DFT results

| Compound | Symmetry | Case | Theory | Remark | Result |
|---|---|---|---|---|---|
| Ru(0001), with a quarter layer of O in hcp hollows (2×2) | - | recoil ejection of Ru from the surface, θ = 0° kick along the outward normal to Ru, 9.66 eV, anchored by 10 Ru-Ru and 1 Ru-O bonds, 1.14 Å below the highest atom, 1.01 nm² cell, 0 K, single trajectory | r²SCAN molecular dynamics | - | force on ruthenium directed back towards the surface at 13.82 fs 4.00 eV/Å; force on ruthenium directed back towards the surface at 25.67 fs 2.21 eV/Å; force on ruthenium directed back towards the surface at 41.13 fs 2.60 eV/Å; force on ruthenium directed back towards the surface at 58.47 fs 2.69 eV/Å; force on ruthenium directed back towards the surface at 76.47 fs 2.25 eV/Å; force on ruthenium directed back towards the surface at 97.47 fs 1.95 eV/Å |
| TiN | Fm-3m | open step along [11-2] on the Ti-ended (111) surface, unreconstructed, one layer high, from the vicinal (375) surface with terraces 7.4 Å wide, second lowest-energy edge termination in PBEsol at midway chemical potentials, whose least coordinated atom is Ti with 2 neighbours, stoichiometric, for the Ti atom with 2 neighbours within 2.53 Å | DFT (PBEsol) | - | atomic shift from the bulk-truncated position perpendicular to the vicinal plane (positive toward the vacuum) -0.19 angstrom; mean bond strain with respect to the bulk crystal -7.2 %; centroid of the occupied d-projected DOS with respect to EF -2.15 eV |
| monoclinic zirconium dioxide | - | nearest-neighbor Ge(Zr)–Nb(Zr) pair, charge 0, spin 1/2, about C1 symmetry, nucleus: Zr with 7 O at 2.05 to 2.28 Å, 3.65 Å from the atom with the most spin | PBEsol on HSE06 geometries | this charge is never the stable one | ∫(ρ↑ − ρ↓) dV over the atom's Voronoi cell 0.014 electrons |
| amorphous phase of In-Ga-Zn-O with 3:2:1 cation stoichiometry | - | Ga atom (with a share of the trapped electrons; neighbours O at 1.88, 1.89 and 1.98 Å; nearest metal Ga at 2.60 Å; 1.68 Å from the defect) at an O vacancy (charge 0; the missing O was bonded to 1 In and 2 Ga; nearest metals Ga at 1.5 Å, Ga at 1.7 Å, In at 2.7 Å, Ga at 3.3 Å and Zn at 3.6 Å) | r2SCAN meta-GGA | such values missed their lab check; a learned potential made the glass | C_Q (e²qQ/h) of ⁷¹Ga 22.7 MHz; asymmetry parameter η of the electric field gradient tensor 0.19 |
| interstitial H in the near-interface region of the HfO2/GaN(0001) system | - | 1.3 Å into amorphous HfO2 from interface 1, Ga face (0001) of GaN against HfO2, bonded to 1 O at charge +1 and to 2 Hf at charge -1 | r2SCAN meta-GGA | one site in one model; shallow levels aren't counted | lowest-energy charge state over the entire GaN bandgap 1 e |
| monoclinic hafnia | P2_1/c | nearest-neighbor In(Hf)–S(O) pair, global-minimum configuration found for each charge state | r2SCAN meta-GGA | its two charges lie on unlike sites or axes; not checked against measurements | (3+/1+) defect level above the top of the valence band 0.98 eV; rate of change with pressure of ET − EV for the (+3/+1) level -13 meV/GPa; pressure coefficient of EC − ε(+3/+1) 18 meV/GPa |
| amorphous In-Ga-Zn oxide (In:Ga:Zn = 4:2:3) | - | H on metal at interstitial H (charge -1) | LAK on r²SCAN geometries | such values missed their lab check, which had only other elements; a learned potential made the glass; some sites include a lasting rearrangement of the glass; most sites probably have a lower form | magnitude of the ²H NQCC C_Q, 24-site average 0.058 MHz; ²H quadrupole coupling e²qQ/h (C_Q), smallest magnitude among 24 sites 0.035 MHz; ²H quadrupole coupling e²qQ/h (C_Q), largest magnitude among 24 sites 0.076 MHz; site-to-site variation in the absolute ²H quadrupole coupling constant C_Q (1σ, 24 sites) 0.012 MHz; average absolute quadrupolar coupling constant C_Q of H-2, 6 sites bonded to 1 In and 1 Zn 0.067 MHz |
| initially pristine α-quartz SiO2(0001) siloxane surface in which 2.8 oxygen atoms per nm² have each been exchanged for 2 Cl | - | reaction O(surface) + 2 HCl(g) → 2 Cl(surface) + H2O(g), surface unit cell of 1.44 nm² | HSE06//r²SCAN+rVV10 | not checked against measurements; a rebuilt layer, which a real surface needn't reach | coverage-averaged reaction energy, 0 → this coverage -0.21 eV; mean ΔE_rxn from 1.4 nm⁻² up to this coverage -0.53 eV |
| rhodium aluminide | Pm-3m | interstitial I diffusion, I2 pressure of 1 bar, dilute limit assumed, compound phases excluded | r²SCAN+rVV10 + harmonic transition-state theory on rescaled r²SCAN geometries and vibrations | not checked against measurements; the small cell strains the interstitial, raising its energy; the small cell strains the saddle, raising its energy | common logarithm of the permeability coefficient in atoms per metre per second at 100 °C -161.8; common logarithm of the permeability coefficient in atoms per metre per second at 400 °C -82.0; common logarithm of the permeability coefficient in atoms per metre per second at 800 °C -45.0 |
| conversion of adsorbed Mo((CH3)3CN)2(N(CH3)2)2 into Mo(CH3C(CH2)(CH3)N)((CH3)3CN)(N(CH3)2)2* plus adsorbed H on Mo(110), CH3 precoverage 5.7 nm⁻² | - | 1.75 nm² surface supercell | harmonic transition-state theory on r²SCAN+rVV10//rev-vdW-DF2 | the same calculation in rev-vdW-DF2 missed its lab check on clean surfaces' barriers; getting through the layer probably has a higher barrier; may be too fast, as any rise to the separated fragments isn't counted | log10 k_fwd (s⁻¹) at 200 °C -0.1; log10 k_fwd (s⁻¹) at 300 °C 0.9; log10 k_fwd (s⁻¹) at 400 °C 1.6; log10 of the probability of reaction per impinging gas molecule at 300 °C, provided the layer does not block it -9.9 |
| individual Zn atom on the (100) surface of Rh | - | - | RPBE | the same calculation in r2SCAN+rVV10 missed its lab check on metal adatoms | E_ads (vs. isolated atom, negative = bound) -1.710 eV |
| bare hexagonal La2O3(0001) | - | ordered monolayer of the amine C6H7N (R-NH2 → RNH2*, R = phenyl), 3.74 molecules per nm², 2 per cell | rev-vdW-DF2 | this kind of calculation missed its lab check; such changes were mostly too negative | ΔWF upon coating (vacuum-level offset, band bending not included) -0.52 eV |